compound & space group & theory & shortest interatomic distance [Å] \\
\hline
BaV$_2$O$_6$ (barium metavanadate) & P2$_1$/c & r²SCAN & 1.644 \\
NiYZn$_3$ & P2$_1$/m & PBEsol & 2.369 \\
Sc2In3GaN6 & C2/m & r²SCAN & 2.139 \\
ordered NaCl$_{0.8}$Br$_{0.2}$ & C2/m & HSE06 & 2.794 \\
CuInS$_3$Sr & P2$_1$/m & r²SCAN & 2.338 \\
AgCu & P2$_1$/m & r²SCAN & 2.495 \\
AlGa$_2$P$_3$ & C2 & r²SCAN & 2.362 \\
Ba$_3$In$_2$Pd$_7$ & C2/m & r²SCAN & 2.707 \\
In5P3As2 & C2 & r²SCAN & 2.561 \\
BiSc$_6$Se$_3$ & P2$_1$/m & r²SCAN & 2.590 \\
CdGeO$_3$ (cadmium metagermanate) & C2/c & r²SCAN & 1.716 \\
CoPSe (cobalt phosphoselenide) & P2$_1$/c & r²SCAN & 2.213 \\
CMo$_2$N$_3$Nb$_2$ & P2/m & r²SCAN & 2.166 \\
AsSnTe$_3$ & P2$_1$/m & PBEsol & 2.707 \\
CaHfLa$_2$O$_6$ & P2$_1$/c & HSE06 & 2.071 \\
As$_2$InRbZn & C2/m & HSE06 & 2.546 \\
Al$_2$As$_6$Ga$_3$In & C2 & HSE06 & 2.459 \\
Hf2S3 & C2/m & r²SCAN & 2.503 \\
C$_3$N$_2$Zr$_6$ & C2/m & r²SCAN & 2.224 \\
Au$_6$In$_2$Pd & C2/m & r²SCAN & 2.834 \\
Rb$_2$Te$_5$ & C2/m & HSE06 & 2.767 \\
Ni$_3$O$_6$Tl & C2/m & PBEsol & 1.884 \\
KFeCl$_4$ (potassium tetrachloroferrate(III)) & P2$_1$/c & HSE06 & 2.202 \\
Cs3BAs2 & C2/c & HSE06 & 1.871 \\
ordered Ge$_{0.75}$Si$_{0.25}$C & Cm & PBEsol & 1.570 \\
As$_6$Ca$_3$HfSc$_2$ & C2/m & r²SCAN & 2.721 \\
SiO$_2$ (silicon dioxide) & P2$_1$/c & r²SCAN & 1.609 \\
ordered Cd$_{0.25}$Zn$_{0.75}$S & Cm & HSE06 & 2.331 \\
FeIr$_3$Ru & C2/m & PBEsol & 2.539 \\
Mg$_2$O$_4$Zr & C2/m & HSE06 & 1.959 \\
Ga$_4$Pt$_2$Y$_3$ & C2/m & r²SCAN & 2.555 \\
ScHf5C6 & C2/m & r²SCAN & 2.295 \\